Computed values

crystal	space group	system	method	remark	kL (300 K, defect conc. 1e17 cm⁻³) [W m-1 K-1]	kL (300 K, defect conc. 1e18 cm⁻³) [W m-1 K-1]	lattice heat conductivity for 1 × 10¹⁹ defects per cubic centimeter at 300 K [W m-1 K-1]	lattice thermal conductivity κL (300 K, 1e20 defects/cm³) [W m-1 K-1]	κ_lat(300 K) at a defect concentration of 1×10²¹ cm⁻³ [W m-1 K-1]
MgO	Fm-3m	As on O's site, charge -1, no free-carrier scattering	r²SCAN + T-matrix and Boltzmann transport	this method missed its lab check on dopants that give free carriers; the defect's scattering is probably a little low	53.7	53.3	49.9	35.5	16.3